DFT results

Within PBEsol, Zr solute at the (21-31) twin boundary in hexagonal close-packed Ru (0.93 nm² per solute atom) (remark: the same calculation in r2SCAN missed its lab check) is found to have a segregation energy from a substitutional site in bulk Ru (negative if bound) (most stable site) of -1.34 eV.